In experiments on TiO2 (anatase, I41/amd), the smallest direct gap is 3.5 eV. At the B3LYP level, TiO$_{2}$ (titanium(IV) oxide) (P4$_{2}$/nmc, tetragonal) shows a calculated E$_{g}$^dir of 4.320 eV.

At the DFT (r2SCAN) level, Pb$_{4}$C$_{3}$Ge (P$\bar{4}$m2, tetragonal) ((001) in-plane biaxial strain of -1%) shows an ε$_{zz}$ (z normal to the (001) plane) of 1.071 %.

According to DFT (PBEsol), TiMo$_{3}$ (R$\bar{3}$m, rhombohedral) has an average volume per atom of 15.3 Å³/atom.

At the DFT (PBEsol) level, ordered CdSe$_{0.5}$Te$_{0.5}$ (P$\bar{4}$m2, tetragonal) shows a formation energy from the elements of -0.46 eV atom⁻¹.